Task: estimate the HSE06 result for BaSrBiInS5 (Cmc21).
Answer: calculated bandgap energy 2.35 eV

Task: estimate the r2SCAN result for a neutral O vacancy in SrLa3Cr2Ru2O12 (Pmc21).
Answer: change in net spin moment caused by a single vacancy 0.00 μ_B

Task: estimate the r2SCAN result for PaV2Ge2C (P4/mmm) (remark: the magnetic order is undecided).
Answer: net magnetic moment μ 0.05 μB per atom

Q: What does r2SCAN give for the (30-31) surface of NbPd3 (P63/mmc)?
A: The workfunction is 4.79 eV.

Task: estimate the r2SCAN result for LiScRh4Ga2 (R-3m).
Answer: volume 13.8 Å3/atom

Q: What does r²SCAN+rVV10 give for AlMoSb11As11Te36 (P1)?
A: The volume is 31.3 Å3/atom.

Task: estimate the r2SCAN result for the (013) facet of ScWOs (Imma).
Answer: surface formation energy 2.73 J/m2

Q: What does r²SCAN+rVV10 give for Li3B4N4 (Immm)?
A: The density is 2.10 g/cc, the cohesion energy is 5.51 eV per atom and the electronic density of states at the Fermi level N(E_F) is 0.083 per eV per atom.

Q: What does r2SCAN give for TiTa2Nb2Ni14Te (I-4m2)?
A: The density is 9.73 g/cc, the ΔE vs. competing phases is 35 meV atom⁻¹, the cohesion energy is 5.37 eV per atom and the electronic density of states at the Fermi level N(E_F) is 0.42 per eV per atom.

Q: What does r²SCAN+rVV10 give for ZnWO4 (P2/c)?
A: The formation energy per atom is -2.18 eV per atom.
As measured, ZnWO4 (P2/c) has a formation enthalpy of -2.12 eV/atom (298 K).

Q: What does HSE06 give for Ba2MgZn3As4 (P42/mcm)?
A: The calculated direct gap E_g^dir is 0.57 eV and the calculated energy gap including spin-orbit interaction is 0.52 eV.

Task: estimate the r2SCAN result for silicon carbide (P63).
Answer: density 3.18 g/cc and cohesion energy 6.40 eV per atom
Experiment gives SiC (phase not stated) a density of 3.17 g/cm³ (293 K) and a cohesive energy of 283 kcal/mol (heat of vaporization).

Task: estimate the r2SCAN result for the (211) facet of La15CuO24 (I4/m).
Answer: surface formation energy 1.01 J/m2

Q: What does r2SCAN give for sodium orthovanadate (Imma)?
A: The net magnetic moment μ is 0.00 μB per atom.

Task: estimate the r2SCAN result for Mg14InPb (P4/mmm).
Answer: formation energy per atom -0.04 eV per atom

Q: What does r2SCAN give for NiHf3S6 (R3)?
A: The incompressibility is 64 GPa.